Computed values

Calculations on the reaction HI(g) → I(surface) + 1/2 H2(g) on Ru(0001) slab, initially bare, with I surface coverage of 1.3 atoms per square nanometre (lateral cell area of 0.76 nm²) with r2SCAN+rVV10 (remark: this method missed its lab check) yield an integral reaction energy at this coverage, averaged from zero coverage of -2.70 eV. With RPBE//r2SCAN+rVV10, we obtain for the reaction H(surface) + 1/2 Br2(g) → Br(surface) + 1/2 H2(g) on Ge(100)-(2×1):H (one H on each dimer atom) with 3.1 H per nm² replaced by Br (lateral cell area of 1.28 nm²) (remark: r2SCAN+rVV10 missed its lab check on metals) an integral reaction energy at this coverage, averaged from zero coverage of -1.16 eV. With HSE06//r2SCAN+rVV10, we obtain for the reaction H(surface) + 1/2 I2(g) → I(surface) + 1/2 H2(g) on H-covered 4H-SiC(0001) face (H:Si = 1:1 in the top layer) after 6.1 H per nm² are replaced by I (lateral cell area of 0.98 nm²) (remark: r2SCAN+rVV10 missed its lab check on metals; on the hexagonally stacked one of this polytype's two terraces) an integral reaction energy at this coverage, averaged from zero coverage of -0.19 eV. With RPBE//r2SCAN+rVV10, we obtain for the reaction OH(surface) + 1/2 Cl2(g) → Cl(surface) + 1/2 O2(g) + 1/2 H2(g) on α-quartz SiO2(10-10) with 7.6 vicinal silanols per nm², after replacing 7.6 OH per nm² by Cl (1.31 nm² cell) (remark: not checked against measurements) an integral reaction energy at this coverage, averaged from zero coverage of 1.94 eV. Calculations on the reaction O(surface) + 1/2 S2(g) → S(surface) + 1/2 O2(g) on initially bare α-Al2O3(0001), after replacing 7.3 O per nm² by S (1.37 nm² cell) with HSE06//r2SCAN+rVV10 (remark: not checked against measurements; a rebuilt layer, which a real surface needn't reach) yield an integral reaction energy at this coverage, averaged from zero coverage of 2.23 eV. Calculations on the reaction O(g) → O(surface) on Rh(111) slab, initially bare, with O surface coverage of 5.4 atoms per square nanometre (lateral cell area of 0.75 nm²) with RPBE//r2SCAN+rVV10 (remark: r2SCAN+rVV10 missed its lab check; r2SCAN+rVV10's magnetism here may be an artefact) yield an integral reaction energy at this coverage, averaged from zero coverage of -4.48 eV. With HSE06//r2SCAN+rVV10, we obtain for the reaction HBr(g) → HBr(surface, split or whole) on β-Si$_3$N$_4$(10$\bar{1}$0) slab with 4.5 HBr adsorbed per nm² of its initially bare face (lateral cell area of 1.32 nm²) (remark: not checked against measurements; a rebuilt layer, which a real surface needn't reach) an integral reaction energy at this coverage, averaged from zero coverage of -3.47 eV and an average reaction energy from 3.0 per nm² to this coverage of -2.33 eV. With r2SCAN+rVV10, we obtain for the reaction HCl(g) → Cl(surface) + 1/2 H2(g) on Ir(100) slab, initially bare, with Cl surface coverage of 13.6 atoms per square nanometre (lateral cell area of 1.18 nm²) (remark: this method missed its lab check; a rebuilt layer, which a real surface needn't reach) an integral reaction energy at this coverage, averaged from zero coverage of -0.63 eV. Calculations on the reaction F(g) → F(surface) on Ag(100) slab, initially bare, with F surface coverage of 6.0 atoms per square nanometre (lateral cell area of 1.33 nm²) with r2SCAN+rVV10 (remark: this method missed its lab check) yield an integral reaction energy at this coverage, averaged from zero coverage of -3.85 eV. With RPBE//r2SCAN+rVV10, we obtain for the reaction 1/2 F2(g) → F(surface) on initially clean Si(111)-(2×2) adatom–rest-atom surface after adsorption of 10.4 F atoms per nm² (lateral cell area of 1.53 nm²) (remark: r2SCAN+rVV10 missed its lab check on metals; a rebuilt layer, which a real surface needn't reach) an integral reaction energy at this coverage, averaged from zero coverage of -4.21 eV and an average reaction energy from 7.8 per nm² to this coverage of -4.10 eV. Calculations on the reaction 1/2 H2(g) → H(surface) on diamond(111), with one H on each top C atom, after adsorbing 4.6 H per nm² (lateral cell area of 0.88 nm²) with RPBE//r2SCAN+rVV10 (remark: r2SCAN+rVV10 missed its lab check on metals; a rebuilt layer, which a real surface needn't reach) yield an integral reaction energy at this coverage, averaged from zero coverage of 0.92 eV and an average reaction energy from 2.3 per nm² to this coverage of 0.68 eV. Calculations on the reaction HF(g) → HF(surface, split or whole) on slab of GaN(0001) passivated with OH on ¾ of its uppermost Ga atoms and H$_2$O on the remaining ¼, at an added HF coverage of 7.6 per nm² (lateral cell area of 1.05 nm²) with RPBE//r2SCAN+rVV10 (remark: not checked against measurements; a rebuilt layer, which a real surface needn't reach; the polar slab has an unscreened field; the starting surface has a lower form) yield an integral reaction energy at this coverage, averaged from zero coverage of -0.92 eV and an average reaction energy from 5.7 per nm² to this coverage of -0.84 eV.